DFT results

Task: estimate the r2SCAN meta-GGA result for MgIr$_3$B (R$\bar{3}$m).
Answer: cell volume per atom 13.8 Å^3/atom